orthorhombic Ca2RhCuGa (space group No. 44), pressurized to 1.5 GPa by r2SCAN meta-GGA → longest Ca–neighbour distance in the first coordination sphere 3.547 Å, relative volume change -2.186 %
BaCaIr2Ge6 (space group Amm2), at 12 GPa by r2SCAN meta-GGA → longest Ca–neighbour distance in the first coordination sphere 3.423 Å, relative volume change -9.595 %
orthorhombic CaLaIn4 (space group No. 44), -2% [100] uniaxial strain by r2SCAN meta-GGA → longest Ca–neighbour distance in the first coordination sphere 3.477 Å, mean strain normal to the load axis 0.665 %
monoclinic ordered Sr0.2Ca0.8O (space group No. 12), +0.8% equibiaxial strain in (001) by r2SCAN meta-GGA → longest Ca–neighbour distance in the first coordination sphere 2.472 Å, out-of-plane strain ε_⊥ for the (001) orientation -0.450 %
monoclinic ordered Ba0.25Ca0.75ZnGe (space group No. 12), -2.4% [001] uniaxial strain by r2SCAN meta-GGA → longest Ca–neighbour distance in the first coordination sphere 3.417 Å, mean strain normal to the load axis 0.570 %
CaMgO2 (space group Pmmn), +2.4% biaxial strain in the (001) plane by r2SCAN meta-GGA → longest Ca–neighbour distance in the first coordination sphere 2.393 Å, out-of-plane strain ε_⊥ for the (001) orientation -1.088 %
monoclinic ordered CaSn0.5Ge0.5Se2 (space group No. 10), -1.5% equibiaxial strain in (001) by r2SCAN meta-GGA → longest Ca–neighbour distance in the first coordination sphere 2.985 Å, out-of-plane strain ε_⊥ for the (001) orientation 1.292 %
CaO2 (space group Cmcm), +3% biaxial strain in the (001) plane by HSE06 hybrid DFT → longest Ca–neighbour distance in the first coordination sphere 2.460 Å, out-of-plane strain ε_⊥ for the (001) orientation -1.272 %
monoclinic Sr3Ca3GeO8 (space group No. 12), +1.5% equibiaxial strain in (001) by r2SCAN meta-GGA → longest Ca–neighbour distance in the first coordination sphere 2.499 Å, out-of-plane strain ε_⊥ for the (001) orientation -0.820 %
Cs2BaCaZnSe4 (space group Cm), +3% biaxial strain in the (010) plane by r2SCAN meta-GGA → longest Ca–neighbour distance in the first coordination sphere 2.804 Å, out-of-plane strain ε_⊥ for the (010) orientation -1.612 %
Ca2ZrSnN4 (space group P2/m), at 2 GPa by HSE06 hybrid DFT → longest Ca–neighbour distance in the first coordination sphere 2.486 Å, relative volume change -1.170 %
monoclinic Ca3WO6 (space group No. 14), +1.2% equibiaxial strain in (100) by HSE06 hybrid DFT → longest Ca–neighbour distance in the first coordination sphere 2.797 Å, out-of-plane strain ε_⊥ for the (100) orientation -0.839 %
orthorhombic CaIn2O4 (space group No. 63), +1% equibiaxial strain in (100) by HSE06 hybrid DFT → longest Ca–neighbour distance in the first coordination sphere 2.496 Å, out-of-plane strain ε_⊥ for the (100) orientation -0.529 %